First-principles data

1. Sm3Ni3Sb4 in I-43d, cubic: r2SCAN (remark: 4f moments left out) net magnetic moment 0.00 μB per atom
2. Li2Ti3N4 in R-3m: r2SCAN net magnetic moment 0.00 μB per atom
3. Li2FeO4 in Fd-3m, cubic: r2SCAN+rVV10 net magnetic moment 0.00 μB per atom
4. CsHf2N3 in R-3m: r2SCAN net magnetic moment 0.00 μB per atom
5. Ru2MnSn in I4/mmm, tetragonal: r2SCAN net magnetic moment 0.00 μB per atom
6. Mg2ZnBeTe4 in I-4, tetragonal: r2SCAN+rVV10 net magnetic moment 0.00 μB per atom
7. Nb5AlSb3 in P63/mcm: r2SCAN net magnetic moment 0.00 μB per atom
8. Ac2MgSiN4 in Pnma, orthorhombic: r2SCAN+rVV10 net magnetic moment 0.00 μB per atom
9. corundum-type Ti2O3 in R-3c, rhombohedral: r2SCAN net magnetic moment 0.00 μB per atom
10. HgZn3Si21P3 in C2/m: r2SCAN+rVV10 net magnetic moment 0.00 μB per atom
11. CaSc2ThHfN5 in Cm, monoclinic: r2SCAN net magnetic moment 0.00 μB per atom
12. CoAl2O4 in Pnma: r2SCAN+U+rVV10 net magnetic moment 0.00 μB per atom
13. Ti2GeSeS4 in P2_1/m, monoclinic: r2SCAN net magnetic moment 0.00 μB per atom
14. LiAuAl2 in Fm-3m, cubic: r2SCAN net magnetic moment 0.00 μB per atom
15. Cs3Nb9Sb7 in C2/m: r2SCAN+rVV10 net magnetic moment 0.00 μB per atom
16. Y4Bi2O in I4/mmm, tetragonal: r2SCAN+rVV10 net magnetic moment 0.00 μB per atom
17. CuNiVO4 in P4_122, tetragonal: r2SCAN+U net magnetic moment 0.29 μB per atom
18. Cs4NbSbS3 in R3m: r2SCAN+rVV10 net magnetic moment 0.00 μB per atom
19. Co4Sc3Cr2V3O16 in P2, monoclinic: r2SCAN net magnetic moment 0.00 μB per atom
20. GeSi7 in Pmn2_1, orthorhombic: HSE06 net magnetic moment 0.00 μB per atom
21. ZnAl2GeAs4 in P-42m, tetragonal: r2SCAN net magnetic moment 0.00 μB per atom
22. stannite Cu2HgGeTe4 in I-42m: r2SCAN net magnetic moment 0.00 μB per atom
23. HfTaCuGe3Se in P4/nmm, tetragonal: r2SCAN net magnetic moment 0.00 μB per atom
24. LiSr2TeF3 in P4/nmm, tetragonal: r2SCAN net magnetic moment 0.00 μB per atom